Simulation summary

crystal & case & functional & remark & ionization potential [eV] \\
\hline
HgGeI4 & two-dimensional (2D) nanosheet & HSE06 hybrid DFT & - & 6.29 \\
GeS & two-dimensional (2D) nanosheet & GGA-PBE & - & 5.09 \\
ordered In0.5Ga0.5Se & two-dimensional (2D) nanosheet & r2SCAN meta-GGA & - & 6.16 \\
BiSb3Te6 & two-dimensional (2D) nanosheet & GGA-PBE & - & 5.11 \\
GeSSe & two-dimensional (2D) nanosheet, ΔL/L0 = +2.4% along the in-plane direction orthogonal to a shortest lattice vector, other dimensions clamped & HSE06 hybrid DFT & doubtful & 6.26 \\
VPO3 & two-dimensional (2D) nanosheet & GGA-PBEsol & doubtful & 5.00 \\
BN & two-dimensional (2D) nanosheet, biaxially strained in plane by -0.75% & HSE06@PBE & - & 6.59 \\
titanium sulfide (TiS2) & two-dimensional (2D) nanosheet, fixed TiSe2 cell & r2SCAN meta-GGA & - & 6.48 \\
Cr3InO4Cl4 & two-dimensional (2D) nanosheet, biaxially strained in plane by +1.5% & HSE06 hybrid DFT & doubtful & 7.62 \\
ordered W0.5Mo0.5Te2 & two-dimensional (2D) nanosheet, biaxially strained in plane by +0.5% & r2SCAN meta-GGA & - & 4.92 \\
tin selenide (SnSe2) & two-dimensional (2D) nanosheet & RPBE & - & 6.04 \\
ZrS2 & sheet, +2% uniaxial strain along a shortest lattice vector & DFT-LDA & - & 6.48 \\